Relaxed structures from a DFT study of N2O adsorbed on Rh(111) precovered with 1.9 (MeCp) per nm²

They can include metastable forms and reference structures, such as a clean host or a free molecule. Learned potentials proposed many of the starting structures, and made any amorphous part.

A slab (C18H21N2ORh100), relaxed in rev-vdW-DF2 with the first 50 atoms held:
142
Lattice="13.4753 0 0 -6.7377 11.67 0 0 0 25" pbc="T T F"
Rh 0 1.556 6
Rh 2.695 1.556 6
Rh 5.39 1.556 6
Rh 8.085 1.556 6
Rh 10.78 1.556 6
Rh -1.347 3.89 6
Rh 1.348 3.89 6
Rh 4.043 3.89 6
Rh 6.738 3.89 6
Rh 9.433 3.89 6
Rh -2.695 6.224 6
Rh 0 6.224 6
Rh 2.695 6.224 6
Rh 5.39 6.224 6
Rh 8.085 6.224 6
Rh -4.043 8.558 6
Rh -1.347 8.558 6
Rh 1.348 8.558 6
Rh 4.043 8.558 6
Rh 6.738 8.558 6
Rh -5.39 10.892 6
Rh -2.695 10.892 6
Rh 0 10.892 6
Rh 2.695 10.892 6
Rh 5.39 10.892 6
Rh 1.348 0.778 8.2
Rh 4.043 0.778 8.2
Rh 6.738 0.778 8.2
Rh 9.433 0.778 8.2
Rh 12.128 0.778 8.2
Rh 0 3.112 8.2
Rh 2.695 3.112 8.2
Rh 5.39 3.112 8.2
Rh 8.085 3.112 8.2
Rh 10.78 3.112 8.2
Rh -1.347 5.446 8.2
Rh 1.348 5.446 8.2
Rh 4.043 5.446 8.2
Rh 6.738 5.446 8.2
Rh 9.433 5.446 8.2
Rh -2.695 7.78 8.2
Rh 0 7.78 8.2
Rh 2.695 7.78 8.2
Rh 5.39 7.78 8.2
Rh 8.085 7.78 8.2
Rh -4.043 10.114 8.2
Rh -1.347 10.114 8.2
Rh 1.348 10.114 8.2
Rh 4.043 10.114 8.2
Rh 6.738 10.114 8.2
Rh 2.691 0.005 10.366
Rh 5.39 0.014 10.363
Rh 8.088 0.007 10.375
Rh 13.468 0.001 10.383
Rh -1.34 2.332 10.371
Rh 1.353 2.324 10.389
Rh 4.05 2.326 10.379
Rh 6.739 2.333 10.374
Rh 9.421 2.321 10.383
Rh -2.697 4.671 10.367
Rh 0.003 4.683 10.373
Rh 2.702 4.667 10.351
Rh 5.399 4.669 10.367
Rh 8.08 4.664 10.364
Rh -4.037 6.996 10.361
Rh -1.347 7.003 10.374
Rh 1.335 7 10.364
Rh 4.042 7.014 10.374
Rh 6.739 7.014 10.373
Rh -2.683 9.335 10.372
Rh -0.01 9.34 10.375
Rh 2.695 9.325 10.374
Rh 5.392 9.334 10.372
Rh 8.075 9.327 10.379
Rh 4.048 11.663 10.355
Rh 10.78 1.547 12.51
Rh -1.353 3.869 12.5
Rh 1.355 3.92 12.512
Rh 4.019 3.913 12.502
Rh 9.448 3.906 12.508
Rh 2.686 6.209 12.51
Rh 5.39 6.199 12.508
Rh 8.094 6.221 12.517
Rh -4.054 8.558 12.502
Rh 1.355 8.563 12.501
Rh -5.371 10.878 12.498
Rh -2.703 10.893 12.509
Rh -0.004 10.886 12.501
Rh 2.683 10.903 12.503
Rh -0.018 1.556 12.605
Rh 2.67 1.561 12.641
Rh 6.748 3.909 12.615
Rh -2.705 6.215 12.624
Rh 5.388 10.887 12.594
Rh 5.378 1.559 12.655
Rh 8.099 1.562 12.735
Rh -0.002 6.211 12.722
Rh 4.019 8.549 12.682
Rh 6.746 8.549 12.73
Rh -1.356 8.58 12.691
N 2.378 1.623 14.614
C 6.74 3.298 14.643
C 5.387 10.307 14.637
C 7.388 1.023 14.742
C 5.912 1.076 14.705
O 0.11 1.533 14.661
C 5.526 2.459 14.666
C -2.177 6.545 14.65
C 0.136 7.051 14.737
C -2.011 8.015 14.689
C 6.038 8.031 14.74
C 4.563 8.08 14.716
C -0.607 8.327 14.714
C 4.176 9.465 14.681
C 7.898 2.37 14.761
C -0.81 5.966 14.758
C 6.544 9.379 14.757
H 4.55 2.813 15.003
H -1.179 3.834 15.015
H 3.213 9.843 15.032
H -5.19 10.667 15.014
H 5.278 0.277 15.093
H 9.557 3.732 15.056
H 1.146 6.973 15.145
H 3.95 7.27 15.115
H -2.788 8.683 15.063
H -0.186 9.253 15.108
H 7.932 0.171 15.155
N 1.332 1.599 15.227
H 6.756 4.239 15.21
H -2.991 6.083 15.225
H 6.584 7.181 15.155
H 5.424 11.273 15.157
H 9.947 2.026 15.388
H 0.481 4.344 15.388
C -0.572 4.653 15.444
C 9.156 2.787 15.468
H -4.948 8.96 15.482
C 7.801 9.785 15.469
H 8.938 2.959 16.54
H -0.854 4.74 16.511
H 7.559 10.061 16.513

A slab (C18H21N2ORh100), relaxed in rev-vdW-DF2 with the first 50 atoms held:
142
Lattice="13.4753 0 0 -6.7377 11.67 0 0 0 25" pbc="T T F"
Rh 0 1.556 6
Rh 2.695 1.556 6
Rh 5.39 1.556 6
Rh 8.085 1.556 6
Rh 10.78 1.556 6
Rh -1.347 3.89 6
Rh 1.348 3.89 6
Rh 4.043 3.89 6
Rh 6.738 3.89 6
Rh 9.433 3.89 6
Rh -2.695 6.224 6
Rh 0 6.224 6
Rh 2.695 6.224 6
Rh 5.39 6.224 6
Rh 8.085 6.224 6
Rh -4.043 8.558 6
Rh -1.347 8.558 6
Rh 1.348 8.558 6
Rh 4.043 8.558 6
Rh 6.738 8.558 6
Rh -5.39 10.892 6
Rh -2.695 10.892 6
Rh 0 10.892 6
Rh 2.695 10.892 6
Rh 5.39 10.892 6
Rh 1.348 0.778 8.2
Rh 4.043 0.778 8.2
Rh 6.738 0.778 8.2
Rh 9.433 0.778 8.2
Rh 12.128 0.778 8.2
Rh 0 3.112 8.2
Rh 2.695 3.112 8.2
Rh 5.39 3.112 8.2
Rh 8.085 3.112 8.2
Rh 10.78 3.112 8.2
Rh -1.347 5.446 8.2
Rh 1.348 5.446 8.2
Rh 4.043 5.446 8.2
Rh 6.738 5.446 8.2
Rh 9.433 5.446 8.2
Rh -2.695 7.78 8.2
Rh 0 7.78 8.2
Rh 2.695 7.78 8.2
Rh 5.39 7.78 8.2
Rh 8.085 7.78 8.2
Rh -4.043 10.114 8.2
Rh -1.347 10.114 8.2
Rh 1.348 10.114 8.2
Rh 4.043 10.114 8.2
Rh 6.738 10.114 8.2
Rh 2.693 0.002 10.37
Rh 5.39 0.009 10.359
Rh 8.091 0.014 10.386
Rh 13.464 0.008 10.391
Rh -1.345 2.334 10.368
Rh 1.355 2.325 10.39
Rh 4.045 2.331 10.372
Rh 6.738 2.333 10.371
Rh 9.425 2.326 10.376
Rh -0.003 4.676 10.359
Rh 2.701 4.668 10.352
Rh 5.399 4.668 10.366
Rh 8.069 4.661 10.37
Rh 10.768 4.681 10.381
Rh -4.035 6.992 10.37
Rh -1.352 7.004 10.373
Rh 1.339 7.003 10.356
Rh 4.04 7.024 10.38
Rh 6.739 7.011 10.362
Rh -5.39 9.336 10.368
Rh -2.682 9.33 10.375
Rh -0.008 9.338 10.374
Rh 2.698 9.329 10.373
Rh 5.39 9.338 10.374
Rh 4.053 11.66 10.364
Rh 10.772 1.56 12.506
Rh -1.358 3.873 12.498
Rh 1.353 3.933 12.512
Rh 4.012 3.915 12.501
Rh 9.434 3.894 12.507
Rh 2.68 6.225 12.516
Rh 5.387 6.213 12.5
Rh 8.08 6.228 12.512
Rh -4.063 8.563 12.507
Rh 1.362 8.56 12.505
Rh -5.368 10.884 12.501
Rh -2.697 10.896 12.516
Rh -0.007 10.876 12.503
Rh 2.683 10.902 12.505
Rh 5.381 1.541 12.575
Rh -0.012 1.58 12.594
Rh 2.679 1.565 12.647
Rh 0.003 6.214 12.599
Rh 6.744 8.538 12.605
Rh 8.075 1.547 12.748
Rh 6.724 3.907 12.681
Rh -2.703 6.207 12.735
Rh 4.035 8.546 12.744
Rh -1.346 8.572 12.694
Rh 5.395 10.898 12.666
N 2.368 1.589 14.612
O 0.099 1.728 14.646
C 5.81 1.835 14.627
C -0.488 6.494 14.638
C 6.242 8.835 14.639
C 5.943 3.303 14.663
C 7.339 3.65 14.727
C -0.631 7.964 14.683
C -2.029 8.302 14.73
C 6.127 10.305 14.668
C 4.737 10.668 14.716
C 7.183 1.288 14.765
C 8.11 2.388 14.765
C -1.861 5.936 14.756
C -2.791 7.037 14.752
C 4.859 8.301 14.763
C 3.95 9.418 14.753
H -1.471 3.811 15.05
H 5.128 3.943 15.008
H 0.171 8.609 15.046
H 0.066 10.848 15.049
H 6.929 10.959 15.011
H 4.969 1.359 15.144
H 7.728 4.583 15.14
H 5.242 6.2 15.079
H -2.433 9.232 15.133
H 4.371 11.617 15.111
N 1.325 1.658 15.223
H 9.111 2.328 15.2
H 0.327 6.01 15.19
H -3.798 6.977 15.172
H 7.049 8.348 15.202
H 2.943 9.371 15.172
H 10.326 4.323 15.398
H 3.552 6.682 15.382
H 1.735 11.356 15.437
C -2.096 4.628 15.456
C 4.599 7.006 15.476
C 0.681 11.66 15.48
H 7.124 0.098 16.541
H -1.822 4.736 16.523
H 4.84 7.123 16.55

A slab (C18H21N2ORh100), relaxed in rev-vdW-DF2 with the first 50 atoms held:
142
Lattice="13.4753 0 0 -6.7377 11.67 0 0 0 25" pbc="T T F"
Rh 0 1.556 6
Rh 2.695 1.556 6
Rh 5.39 1.556 6
Rh 8.085 1.556 6
Rh 10.78 1.556 6
Rh -1.347 3.89 6
Rh 1.348 3.89 6
Rh 4.043 3.89 6
Rh 6.738 3.89 6
Rh 9.433 3.89 6
Rh -2.695 6.224 6
Rh 0 6.224 6
Rh 2.695 6.224 6
Rh 5.39 6.224 6
Rh 8.085 6.224 6
Rh -4.043 8.558 6
Rh -1.347 8.558 6
Rh 1.348 8.558 6
Rh 4.043 8.558 6
Rh 6.738 8.558 6
Rh -5.39 10.892 6
Rh -2.695 10.892 6
Rh 0 10.892 6
Rh 2.695 10.892 6
Rh 5.39 10.892 6
Rh 1.348 0.778 8.2
Rh 4.043 0.778 8.2
Rh 6.738 0.778 8.2
Rh 9.433 0.778 8.2
Rh 12.128 0.778 8.2
Rh 0 3.112 8.2
Rh 2.695 3.112 8.2
Rh 5.39 3.112 8.2
Rh 8.085 3.112 8.2
Rh 10.78 3.112 8.2
Rh -1.347 5.446 8.2
Rh 1.348 5.446 8.2
Rh 4.043 5.446 8.2
Rh 6.738 5.446 8.2
Rh 9.433 5.446 8.2
Rh -2.695 7.78 8.2
Rh 0 7.78 8.2
Rh 2.695 7.78 8.2
Rh 5.39 7.78 8.2
Rh 8.085 7.78 8.2
Rh -4.043 10.114 8.2
Rh -1.347 10.114 8.2
Rh 1.348 10.114 8.2
Rh 4.043 10.114 8.2
Rh 6.738 10.114 8.2
Rh -0.001 0.019 10.376
Rh 2.698 0.013 10.379
Rh 8.083 -0.001 10.37
Rh 1.349 2.329 10.368
Rh 4.04 2.324 10.381
Rh 6.755 2.33 10.381
Rh 9.419 2.327 10.381
Rh 12.132 2.324 10.382
Rh 0.002 4.66 10.359
Rh 2.689 4.662 10.355
Rh 5.384 4.673 10.381
Rh 8.083 4.675 10.359
Rh 10.781 4.659 10.355
Rh -4.037 6.995 10.378
Rh -1.348 7.005 10.363
Rh 1.338 7.003 10.365
Rh 4.059 6.988 10.373
Rh 6.736 7.002 10.371
Rh -2.694 9.334 10.373
Rh -0.008 9.347 10.391
Rh 2.696 9.333 10.364
Rh 5.405 9.33 10.366
Rh 8.074 9.335 10.379
Rh -1.333 11.665 10.368
Rh 4.039 11.663 10.358
Rh 5.374 1.559 12.505
Rh 10.787 1.553 12.511
Rh -1.38 3.866 12.5
Rh 4.054 3.9 12.508
Rh 6.74 3.874 12.508
Rh 9.418 3.891 12.519
Rh 2.677 6.222 12.509
Rh 1.354 8.527 12.502
Rh -4.036 8.58 12.506
Rh 4.027 8.566 12.498
Rh -5.391 10.881 12.507
Rh -2.702 10.896 12.512
Rh 5.384 10.895 12.508
Rh 1.351 3.905 12.561
Rh -2.7 6.205 12.593
Rh -0.006 6.226 12.589
Rh 8.098 6.218 12.584
Rh -1.369 8.581 12.592
Rh 2.711 10.875 12.574
Rh -0.015 1.55 12.735
Rh 2.697 1.558 12.714
Rh 5.374 6.21 12.723
Rh 6.734 8.57 12.703
Rh -0.001 10.893 12.685
Rh 8.092 1.564 12.753
N -1.349 6.113 14.204
C 1.353 3.453 14.614
C 7.649 6.51 14.627
O -1.387 8.31 14.642
C 2.273 11.073 14.618
C 8.848 0.868 14.715
C 0.167 2.58 14.695
C 2.524 2.555 14.689
C 6.303 5.906 14.701
C 7.434 7.973 14.689
C 6.019 8.233 14.733
C 0.908 10.509 14.667
C -0.039 11.586 14.743
C 0.581 1.203 14.798
C 2.067 1.194 14.758
C 7.449 1.196 14.81
C 5.301 6.936 14.779
N -1.37 7.051 15.046
H 0.688 9.494 15.002
H 9.638 1.519 15.096
H -0.794 2.949 15.062
H 3.497 2.893 15.05
H 1.353 4.42 15.128
H 6.138 4.898 15.08
H 8.202 8.652 15.066
H 2.64 0.372 15.193
H 8.489 6.059 15.167
H 3.246 7.514 15.181
H 5.567 9.134 15.152
H 3.089 10.575 15.155
H -1.042 11.485 15.163
H 5.916 2.654 15.257
H 6.942 10.82 15.329
H 12.231 0.192 15.375
H 3.585 5.782 15.407
H 7.59 3.229 15.514
C 4.004 6.792 15.528
C 13.312 0.156 15.578
C 6.922 2.36 15.6
H 4.175 6.968 16.607
H -0.007 0.316 16.662
H 6.85 2.082 16.668

A slab (C18H21N2ORh100), relaxed in rev-vdW-DF2 with the first 50 atoms held:
142
Lattice="13.4753 0 0 -6.7377 11.67 0 0 0 25" pbc="T T F"
Rh 0 1.556 6
Rh 2.695 1.556 6
Rh 5.39 1.556 6
Rh 8.085 1.556 6
Rh 10.78 1.556 6
Rh -1.347 3.89 6
Rh 1.348 3.89 6
Rh 4.043 3.89 6
Rh 6.738 3.89 6
Rh 9.433 3.89 6
Rh -2.695 6.224 6
Rh 0 6.224 6
Rh 2.695 6.224 6
Rh 5.39 6.224 6
Rh 8.085 6.224 6
Rh -4.043 8.558 6
Rh -1.347 8.558 6
Rh 1.348 8.558 6
Rh 4.043 8.558 6
Rh 6.738 8.558 6
Rh -5.39 10.892 6
Rh -2.695 10.892 6
Rh 0 10.892 6
Rh 2.695 10.892 6
Rh 5.39 10.892 6
Rh 1.348 0.778 8.2
Rh 4.043 0.778 8.2
Rh 6.738 0.778 8.2
Rh 9.433 0.778 8.2
Rh 12.128 0.778 8.2
Rh 0 3.112 8.2
Rh 2.695 3.112 8.2
Rh 5.39 3.112 8.2
Rh 8.085 3.112 8.2
Rh 10.78 3.112 8.2
Rh -1.347 5.446 8.2
Rh 1.348 5.446 8.2
Rh 4.043 5.446 8.2
Rh 6.738 5.446 8.2
Rh 9.433 5.446 8.2
Rh -2.695 7.78 8.2
Rh 0 7.78 8.2
Rh 2.695 7.78 8.2
Rh 5.39 7.78 8.2
Rh 8.085 7.78 8.2
Rh -4.043 10.114 8.2
Rh -1.347 10.114 8.2
Rh 1.348 10.114 8.2
Rh 4.043 10.114 8.2
Rh 6.738 10.114 8.2
Rh 0.002 0.005 10.377
Rh 2.706 0.004 10.384
Rh 8.074 0.014 10.389
Rh 10.777 0.007 10.36
Rh 1.358 2.326 10.389
Rh 4.041 2.337 10.366
Rh 6.744 2.324 10.374
Rh 9.432 2.334 10.371
Rh 12.128 2.328 10.381
Rh -0.004 4.665 10.35
Rh 2.698 4.676 10.358
Rh 5.399 4.672 10.379
Rh 8.099 4.659 10.37
Rh 10.772 4.668 10.367
Rh -4.045 7.01 10.361
Rh -1.346 7.025 10.377
Rh 1.355 7.004 10.354
Rh 4.046 7.001 10.372
Rh 6.727 6.991 10.37
Rh -5.39 9.336 10.363
Rh -2.693 9.336 10.373
Rh -0.003 9.332 10.378
Rh 2.706 9.336 10.376
Rh 5.374 9.329 10.379
Rh -1.361 11.662 10.369
Rh 5.383 1.557 12.516
Rh -1.323 3.918 12.501
Rh 1.331 3.929 12.515
Rh 4.042 3.872 12.503
Rh 6.725 3.89 12.507
Rh -2.697 6.213 12.5
Rh 0.007 6.228 12.511
Rh 8.089 6.226 12.51
Rh 1.333 8.559 12.505
Rh 6.757 8.561 12.5
Rh -5.421 10.88 12.498
Rh 0.005 10.901 12.508
Rh 2.695 10.873 12.507
Rh 5.383 10.893 12.514
Rh 10.77 1.539 12.58
Rh -0.013 1.553 12.592
Rh 2.683 1.591 12.644
Rh 2.681 6.218 12.591
Rh -4.056 8.535 12.61
Rh 9.443 3.908 12.673
Rh 5.399 6.212 12.695
Rh -1.346 8.549 12.736
Rh 4.043 8.567 12.74
Rh -2.706 10.895 12.665
Rh 8.076 1.548 12.751
N 2.357 1.711 14.602
C 10.309 1.818 14.628
C 3.155 6.452 14.632
C -3.541 8.814 14.642
O 0.093 1.56 14.654
C 10.221 3.289 14.658
C 8.838 3.682 14.721
C 4.515 5.875 14.683
C 5.473 6.945 14.735
C 3.335 7.916 14.72
C -1.256 9.424 14.747
C -3.442 10.284 14.671
C -2.057 10.664 14.716
C 8.916 1.315 14.767
C 8.027 2.448 14.759
C 4.739 8.237 14.791
C -2.151 8.296 14.76
H 11.058 3.903 14.997
H 4.701 4.86 15.041
H 2.425 10.85 15.04
H -4.254 10.924 15.019
H 8.476 4.627 15.131
H -2.509 6.19 15.088
H 2.55 8.567 15.112
H -1.701 11.616 15.114
H 11.135 1.324 15.155
N 1.313 1.667 15.215
H 7.02 2.427 15.182
H 2.334 5.963 15.168
H 6.479 6.852 15.15
H -4.341 8.315 15.204
H -0.246 9.389 15.162
H 6.351 9.625 15.21
H -0.824 6.693 15.375
H 4.73 10.328 15.374
C 8.626 0.033 15.494
C -1.873 7.005 15.477
C 5.318 9.413 15.531
H 0.815 11.472 15.488
H 8.964 0.119 16.544
H -2.105 7.124 16.552
H 5.336 9.197 16.616

A slab (C18H21N2ORh100), relaxed in rev-vdW-DF2 with the first 50 atoms held:
142
Lattice="13.4753 0 0 -6.7377 11.67 0 0 0 25" pbc="T T F"
Rh 0 1.556 6
Rh 2.695 1.556 6
Rh 5.39 1.556 6
Rh 8.085 1.556 6
Rh 10.78 1.556 6
Rh -1.347 3.89 6
Rh 1.348 3.89 6
Rh 4.043 3.89 6
Rh 6.738 3.89 6
Rh 9.433 3.89 6
Rh -2.695 6.224 6
Rh 0 6.224 6
Rh 2.695 6.224 6
Rh 5.39 6.224 6
Rh 8.085 6.224 6
Rh -4.043 8.558 6
Rh -1.347 8.558 6
Rh 1.348 8.558 6
Rh 4.043 8.558 6
Rh 6.738 8.558 6
Rh -5.39 10.892 6
Rh -2.695 10.892 6
Rh 0 10.892 6
Rh 2.695 10.892 6
Rh 5.39 10.892 6
Rh 1.348 0.778 8.2
Rh 4.043 0.778 8.2
Rh 6.738 0.778 8.2
Rh 9.433 0.778 8.2
Rh 12.128 0.778 8.2
Rh 0 3.112 8.2
Rh 2.695 3.112 8.2
Rh 5.39 3.112 8.2
Rh 8.085 3.112 8.2
Rh 10.78 3.112 8.2
Rh -1.347 5.446 8.2
Rh 1.348 5.446 8.2
Rh 4.043 5.446 8.2
Rh 6.738 5.446 8.2
Rh 9.433 5.446 8.2
Rh -2.695 7.78 8.2
Rh 0 7.78 8.2
Rh 2.695 7.78 8.2
Rh 5.39 7.78 8.2
Rh 8.085 7.78 8.2
Rh -4.043 10.114 8.2
Rh -1.347 10.114 8.2
Rh 1.348 10.114 8.2
Rh 4.043 10.114 8.2
Rh 6.738 10.114 8.2
Rh 0.002 -0.001 10.356
Rh 5.394 0 10.372
Rh 10.774 0.005 10.351
Rh -1.351 2.346 10.36
Rh 1.356 2.338 10.355
Rh 4.06 2.337 10.382
Rh 6.726 2.33 10.375
Rh 9.422 2.346 10.383
Rh -0.007 4.67 10.36
Rh 2.696 4.687 10.382
Rh 5.393 4.68 10.375
Rh 8.096 4.659 10.373
Rh 10.778 4.67 10.372
Rh -4.024 6.991 10.377
Rh -1.358 7.007 10.383
Rh 1.351 6.989 10.379
Rh 4.044 7 10.373
Rh 6.732 6.987 10.384
Rh -2.689 9.341 10.36
Rh 0.008 9.343 10.383
Rh 2.697 9.328 10.358
Rh 5.382 9.327 10.362
Rh 8.085 9.326 10.354
Rh -4.031 11.666 10.361
Rh 1.331 11.662 10.381
Rh 0.005 1.55 12.518
Rh 10.78 1.522 12.508
Rh 2.663 1.569 12.508
Rh 8.095 1.567 12.508
Rh 1.335 3.878 12.515
Rh 4.043 3.874 12.507
Rh 6.737 3.891 12.515
Rh 0.014 6.228 12.513
Rh 8.072 6.231 12.506
Rh -1.35 8.545 12.515
Rh -4.047 8.57 12.513
Rh 1.339 8.567 12.511
Rh 6.764 8.58 12.509
Rh -5.4 10.89 12.524
Rh 2.71 10.889 12.511
Rh 5.392 10.903 12.521
Rh -1.337 3.873 12.583
Rh 4.053 8.58 12.589
Rh -2.718 10.889 12.588
Rh 5.388 1.563 12.716
Rh 9.427 3.885 12.715
Rh -2.688 6.241 12.73
Rh 2.679 6.219 12.732
Rh 5.397 6.223 12.713
Rh 0.009 10.879 12.724
C -1.789 4.111 14.628
C 4.079 8.063 14.63
C -2.28 11.161 14.63
C 4.683 0.951 14.7
C 6.098 1.202 14.748
C 10.308 3.577 14.698
C -1.924 5.579 14.702
C 4.739 5.787 14.747
C 5.231 7.136 14.698
C 2.875 7.214 14.705
C -0.942 10.544 14.702
C 9.384 4.678 14.75
C 3.253 5.825 14.79
C -3.315 5.945 14.791
C 0.071 11.567 14.787
H 3.923 1.638 15.077
H 10.097 2.575 15.075
H -1.117 6.22 15.068
H 6.206 7.452 15.074
H 1.918 7.593 15.073
H -0.789 9.525 15.067
H 8.874 0.432 15.184
H 6.55 2.103 15.17
H -0.978 3.601 15.16
H 2.689 3.769 15.19
H 8.378 4.618 15.171
H 5.294 4.944 15.167
H 8.667 7.473 15.181
H 4.114 9.02 15.165
H -3.127 10.71 15.161
H 1.385 4.952 15.436
H -3.131 8 15.433
H 1.76 10.382 15.426
C 2.467 4.789 15.546
C -3.819 7.148 15.541
C 1.363 11.402 15.539
N -5.752 10.874 15.841
N 0.291 0.099 15.942
O -0.438 1.036 16.011
H 2.719 4.84 16.622
H -3.908 6.908 16.618
H 1.196 11.591 16.616

A slab (C18H21N2ORh100), relaxed in rev-vdW-DF2 with the first 50 atoms held:
142
Lattice="13.4753 0 0 -6.7377 11.67 0 0 0 27.5" pbc="T T F"
Rh 0 1.556 6
Rh 2.695 1.556 6
Rh 5.39 1.556 6
Rh 8.085 1.556 6
Rh 10.78 1.556 6
Rh -1.347 3.89 6
Rh 1.348 3.89 6
Rh 4.043 3.89 6
Rh 6.738 3.89 6
Rh 9.433 3.89 6
Rh -2.695 6.224 6
Rh 0 6.224 6
Rh 2.695 6.224 6
Rh 5.39 6.224 6
Rh 8.085 6.224 6
Rh -4.043 8.558 6
Rh -1.347 8.558 6
Rh 1.348 8.558 6
Rh 4.043 8.558 6
Rh 6.738 8.558 6
Rh -5.39 10.892 6
Rh -2.695 10.892 6
Rh 0 10.892 6
Rh 2.695 10.892 6
Rh 5.39 10.892 6
Rh 1.348 0.778 8.2
Rh 4.043 0.778 8.2
Rh 6.738 0.778 8.2
Rh 9.433 0.778 8.2
Rh 12.128 0.778 8.2
Rh 0 3.112 8.2
Rh 2.695 3.112 8.2
Rh 5.39 3.112 8.2
Rh 8.085 3.112 8.2
Rh 10.78 3.112 8.2
Rh -1.347 5.446 8.2
Rh 1.348 5.446 8.2
Rh 4.043 5.446 8.2
Rh 6.738 5.446 8.2
Rh 9.433 5.446 8.2
Rh -2.695 7.78 8.2
Rh 0 7.78 8.2
Rh 2.695 7.78 8.2
Rh 5.39 7.78 8.2
Rh 8.085 7.78 8.2
Rh -4.043 10.114 8.2
Rh -1.347 10.114 8.2
Rh 1.348 10.114 8.2
Rh 4.043 10.114 8.2
Rh 6.738 10.114 8.2
Rh 5.386 9.341 10.349
Rh 0 0.023 10.375
Rh 2.704 0.002 10.353
Rh 5.4 0.001 10.364
Rh 10.776 0.008 10.366
Rh -1.347 2.336 10.375
Rh 1.335 2.332 10.367
Rh 6.738 2.341 10.368
Rh 9.438 2.33 10.365
Rh 4.039 2.353 10.384
Rh -2.68 4.664 10.373
Rh -0.007 4.671 10.38
Rh 2.698 4.658 10.378
Rh 5.388 4.667 10.376
Rh 8.084 4.659 10.371
Rh -1.344 7.013 10.365
Rh 1.353 7.007 10.38
Rh 4.051 6.992 10.364
Rh 6.724 6.992 10.371
Rh 9.429 6.995 10.353
Rh -5.39 9.337 10.352
Rh -2.68 9.328 10.367
Rh 0.004 9.334 10.375
Rh 2.68 9.324 10.383
Rh 1.343 11.666 10.367
Rh 2.686 1.535 12.515
Rh 5.389 1.53 12.507
Rh 8.086 1.559 12.523
Rh 1.362 3.888 12.506
Rh 9.414 3.902 12.512
Rh -2.714 6.234 12.514
Rh 0 6.217 12.505
Rh 2.688 6.232 12.505
Rh 8.108 6.248 12.511
Rh -4.059 8.556 12.52
Rh 4.059 8.565 12.51
Rh 6.742 8.575 12.52
Rh -5.381 10.884 12.519
Rh -2.724 10.9 12.504
Rh 2.712 10.907 12.509
Rh 5.393 10.862 12.504
Rh 10.768 1.546 12.613
Rh 6.748 3.879 12.608
Rh 0.007 10.908 12.615
Rh -0.001 1.535 12.731
Rh -1.353 3.91 12.689
Rh 4.039 3.872 12.737
Rh 5.403 6.244 12.686
Rh -1.367 8.557 12.677
Rh 1.366 8.565 12.735
C 11.274 1.866 14.643
C 6.239 4.191 14.64
C -0.009 10.301 14.642
C 0.11 2.381 14.747
C 11.433 3.336 14.683
C -0.639 3.654 14.719
C 3.932 4.73 14.745
C 6.093 5.662 14.681
C 4.694 5.994 14.721
C 0.671 8.031 14.744
C -0.805 8.062 14.713
C -1.212 9.441 14.67
C 12.642 1.293 14.757
C 4.865 3.631 14.753
C 1.16 9.387 14.758
H 5.255 1.519 15.043
H 10.644 3.999 15.046
H 6.889 6.319 15.038
H -2.187 9.802 14.998
H 5.507 10.846 15.032
H -0.225 4.582 15.118
H 4.293 6.927 15.118
H -1.418 7.248 15.105
H 2.785 10.785 15.067
H 10.457 1.403 15.212
H 1.115 2.305 15.167
H 7.052 3.714 15.202
H 2.924 4.668 15.163
H 1.226 7.187 15.161
H 0.002 11.236 15.218
H 3.576 2.003 15.381
H 3.213 9.088 15.391
H -6.29 11.332 15.385
C 4.623 2.328 15.459
C 2.405 9.829 15.474
C 6.137 11.652 15.454
H 12.606 0.084 16.523
H 4.882 2.435 16.531
H 2.178 9.989 16.545
N -3.872 11.333 16.834
N -3.111 10.669 17.352
O -2.312 9.971 17.889
